Simulation summary

formula & space group & system & method & result & measured \\
\hline
Be$_{2}$S$_{3}$Zn & Cc & - & HSE06 & theoretical min. direct gap 5.10 eV & - \\
GaOF & Pnma & - & HSE06 & theoretical E$_{g}$ 5.07 eV & - \\
Ba$_{2}$HfO$_{12}$Sr$_{2}$Zr$_{3}$ & Pc & V$_{O}$ defect & r2SCAN, against HSE06's band edges & E$_{C}$ − E$_{D}$ of the O vacancy 0.64 eV & - \\
Fe2Pt & P4/mmm & - & r2SCAN & G-modulus 43 GPa; elastic modulus (E) 121 GPa & - \\
AgB$_{8}$Hf$_{2}$In$_{5}$O$_{24}$ & R$\bar{3}$ & - & r2SCAN, harmonic & r2SCAN-calculated lowest optical vibrational frequency at Γ (minus sign for imaginary modes) 38 cm⁻¹; highest q = 0 phonon frequency from the analytic part of the r2SCAN dynamical matrix 1264 cm⁻¹; lowest r2SCAN vibrational frequency among modes that double the unit cell (negative for an imaginary mode) 17 cm⁻¹; r2SCAN most negative phonon frequency (0 if no imaginary modes) 0 cm⁻¹; maximum phonon wavenumber at the r2SCAN level 1392 cm⁻¹; ⟨ω$_{ph}$⟩ (r2SCAN) 517 cm⁻¹ & - \\
Cu$_{2}$MnN$_{2}$ & R$\bar{3}$m & - & r2SCAN & V/N 10.5 Å3/atom & - \\
CaGeMnO$_{4}$ & Pnma & - & r2SCAN+U & Gibbs free energy of OH adsorption -0.06 eV; OER overpotential 0.58 V; reaction free energy of the OH* → O* step 1.60 eV; absolute difference between 1.6 eV and the free energy change of the OH-to-O step 0.00 eV & - \\
ThZr2 & P6/mmm & (11-20) surface & r2SCAN+rVV10 & vacuum work function 3.82 eV & - \\
MoO$_{16}$Si$_{4}$Zr$_{3}$ & Pmm2 & - & r2SCAN & ρ$_{calc}$ 4.71 g cm⁻³; energy relative to the most stable decomposition products 78 meV/atom; cohesive energy (E$_{coh}$) 6.73 eV per atom & - \\
HfV2O7 & R-3m & - & r2SCAN & net magnetization 0.00 μB/atom & - \\
CsSc10Te12 & P2/m & - & r2SCAN & G-modulus 18 GPa; elastic modulus (E) 45 GPa & - \\
SrLu2Se4 & Pnma & - & HSE06 & theoretical E$_{g}$ 2.24 eV & - \\
Nb$_{5}$Pb$_{2}$Te$_{2}$ & I4/mmm & - & r2SCAN+rVV10 & ρ$_{calc}$ 8.93 g cm⁻³; energy relative to the most stable decomposition products 37 meV/atom; cohesive energy (E$_{coh}$) 5.21 eV per atom; D(E$_{F}$) 0.81 per eV per atom & - \\
C$_{3}$Eu$_{4}$MgP$_{2}$ & C2 & - & r2SCAN & formation enthalpy -0.67 eV per atom & - \\
La$_{2}$O$_{7}$Ti$_{2}$ pyrochlore & - & - & HSE06 & theoretical min. direct gap 4.47 eV; ρ$_{calc}$ 5.75 g cm⁻³; energy relative to the most stable decomposition products 60 meV/atom & La2O7Ti2 (P21): optical gap 4.0 eV; La2O7Ti2 (monoclinic layered perovskite, P21): density 5.78 g/cm³ (theoretical density from unit cell) \\
α-quartz O$_{2}$Si & - & - & r2SCAN+rVV10 & B$_{0}$ 43 GPa & bulk modulus 36.5 GPa (quartz) \\
Au$_{3}$Cu$_{7}$Pt$_{2}$Y(001) surface & Imm2 & - & r2SCAN & surface energy σ 1.38 J/m^2 & - \\
Co$_{3}$FeGe$_{4}$ & R3 & - & r2SCAN & G-modulus 89 GPa; elastic modulus (E) 227 GPa & - \\
Y2PdSn6 & Cmmm & (131) surface & r2SCAN & surface energy σ 0.85 J/m^2 & - \\
BaCd$_{18}$Se$_{36}$Zn$_{17}$ & Fmm2 & - & HSEsol & V/N 25.5 Å3/atom & - \\
Co$_{3}$FeGaGeTi$_{2}$ & P4/nmm & - & r2SCAN & G-modulus 109 GPa; elastic modulus (E) 271 GPa & - \\
SrPb2NdGaTi3O12 & P1 & - & r2SCAN & G-modulus 69 GPa; elastic modulus (E) 178 GPa & - \\
Bi$_{5}$Co$_{6}$Mn$_{8}$Si$_{4}$ & Cmmm & - & r2SCAN & theoretical E$_{g}$ 0.00 eV & - \\
C$_{3}$Ti$_{2}$V & C2/m & - & r2SCAN & formation enthalpy -0.84 eV per atom & - \\
Ba$_{3}$ClF$_{5}$Hf$_{2}$K$_{2}$O$_{5}$ & P4/nmm & - & DD-RSH-CAM with spin-orbit coupling & theoretical DD-RSH-CAM E$_{g}$(min. direct) − E$_{g}$(fundamental) 0.44 eV & - \\
AlCu$_{2}$InS$_{3}$Se & P1 & - & HSE06 with spin-orbit coupling & E$_{g}$,dir − E$_{g}$ (HSE06+SOC) 0.00 eV; spin–orbit lowering of the HSE06 gap E$_{g}$ 0.01 eV & - \\
IrKTe$_{2}$ & R$\bar{3}$m & - & r2SCAN+rVV10 & ρ$_{calc}$ 7.31 g cm⁻³; energy relative to the most stable decomposition products 52 meV/atom; cohesive energy (E$_{coh}$) 4.00 eV per atom & - \\
Hf$_{2}$LaN$_{3}$ & P$\bar{3}$m1 & - & PBEsol & B$_{0}$ 215 GPa & - \\
Ag$_{3}$LiO$_{4}$ & Pm$\bar{3}$n & - & r2SCAN & formation enthalpy -0.49 eV per atom & - \\
NiTa(101) surface & P4/nmm & non-spin-polarized & r2SCAN & vacuum work function 4.71 eV & - \\
Bi$_{3}$S$_{2}$Te & P$\bar{3}$m1 & - & r2SCAN+rVV10 & G-modulus 18 GPa; elastic modulus (E) 45 GPa & - \\
Zr2BiN & P63/mmc & - & r2SCAN & mean surface energy of the equilibrium morphology 1.05 J/m^2; area fraction of the dominant facet family in the Wulff shape 49 %; flatness of the Wulff construction 1.14; elongation of the equilibrium morphology 1; sphericity of the Wulff shape 0.95; nanoparticle formation energy (size 5 nm) -0.923 eV per atom & - \\